{"compound": "V2SBr4", "space_group": "C2/c", "system": "bands: r2scan", "method": "constrained RPA (on r2SCAN's bands without spin)", "cRPA Hubbard U for the frontier d bands [eV]": 2.8, "on-site exchange interaction J of the frontier d bands in the constrained random-phase approximation [eV]": 0.38, "U_cRPA/W for the frontier d states": 2.45, "ratio (cost of electron transfer between two ions)/(orbital broadening by hopping)": 1.72}
{"compound": "V4SeS8I4", "space_group": "P4/nmm", "system": "bands: pbesol", "method": "constrained RPA (on PBEsol's bands without spin)", "cRPA Hubbard U for the frontier d bands [eV]": 1.5, "U_cRPA/W for the frontier d states": 2.14, "ratio (cost of electron transfer between two ions)/(orbital broadening by hopping)": 1.91}
{"compound": "α-AgF2", "space_group": "Pbca", "system": "bands: r2scan", "method": "constrained RPA (on r2SCAN's bands without spin)", "cRPA Hubbard U for the frontier d bands [eV]": 2.7, "U_cRPA/W for the frontier d states": 1.57, "ratio (cost of electron transfer between two ions)/(orbital broadening by hopping)": 1.68}
{"compound": "VO2", "space_group": "P21/c", "method": "constrained RPA (on PBEsol's bands without spin)", "cRPA Hubbard U for the frontier d bands [eV]": 3.0, "on-site exchange interaction J of the frontier d bands in the constrained random-phase approximation [eV]": 0.39, "U_cRPA/W for the frontier d states": 1.20, "ratio (cost of electron transfer between two ions)/(orbital broadening by hopping)": 1.62}
{"compound": "KCu2AuF8", "space_group": "C2/m", "system": "bands: pbesol", "method": "constrained RPA (on PBEsol's bands without spin)", "cRPA Hubbard U for the frontier d bands [eV]": 2.7, "U_cRPA/W for the frontier d states": 2.01, "ratio (cost of electron transfer between two ions)/(orbital broadening by hopping)": 1.90}
{"compound": "Tl3V2Br9", "space_group": "P-3m1", "system": "bands: r2scan", "method": "constrained RPA (on r2SCAN's bands without spin)", "cRPA Hubbard U for the frontier d bands [eV]": 3.3, "on-site exchange interaction J of the frontier d bands in the constrained random-phase approximation [eV]": 0.41, "U_cRPA/W for the frontier d states": 5.54, "ratio (cost of electron transfer between two ions)/(orbital broadening by hopping)": 3.57}
{"compound": "O3-sodium chromium oxide", "method": "constrained RPA (on PBEsol's bands without spin)", "cRPA Hubbard U for the frontier d bands [eV]": 3.8, "on-site exchange interaction J of the frontier d bands in the constrained random-phase approximation [eV]": 0.47, "U_cRPA/W for the frontier d states": 2.70, "ratio (cost of electron transfer between two ions)/(orbital broadening by hopping)": 3.04}
{"compound": "RbCrF6", "space_group": "R-3", "system": "bands: r2scan", "method": "constrained RPA (on r2SCAN's bands without spin)", "cRPA Hubbard U for the frontier d bands [eV]": 5.8, "on-site exchange interaction J of the frontier d bands in the constrained random-phase approximation [eV]": 0.44, "U_cRPA/W for the frontier d states": 28.00, "ratio (cost of electron transfer between two ions)/(orbital broadening by hopping)": 22.14}
{"compound": "KVOF3", "space_group": "Cm", "method": "constrained RPA (on PBEsol's bands without spin)", "cRPA Hubbard U for the frontier d bands [eV]": 4.2, "U_cRPA/W for the frontier d states": 5.64, "ratio (cost of electron transfer between two ions)/(orbital broadening by hopping)": 5.28}
{"compound": "vanadium(IV) oxybromide", "space_group": "Imm2", "system": "bands: r2scan", "method": "constrained RPA (on r2SCAN's bands without spin)", "cRPA Hubbard U for the frontier d bands [eV]": 2.8, "U_cRPA/W for the frontier d states": 4.04, "ratio (cost of electron transfer between two ions)/(orbital broadening by hopping)": 3.17}
{"compound": "VClF3", "space_group": "Aea2", "system": "bands: r2scan", "method": "constrained RPA (on r2SCAN's bands without spin)", "cRPA Hubbard U for the frontier d bands [eV]": 4.6, "on-site exchange interaction J of the frontier d bands in the constrained random-phase approximation [eV]": 0.45, "U_cRPA/W for the frontier d states": 3.14, "ratio (cost of electron transfer between two ions)/(orbital broadening by hopping)": 4.50}
{"compound": "BaRuO4", "space_group": "I41/a", "system": "bands: r2scan", "method": "constrained RPA (on r2SCAN's bands without spin)", "cRPA Hubbard U for the frontier d bands [eV]": 3.4, "on-site exchange interaction J of the frontier d bands in the constrained random-phase approximation [eV]": 0.22, "U_cRPA/W for the frontier d states": 5.45, "ratio (cost of electron transfer between two ions)/(orbital broadening by hopping)": 6.82}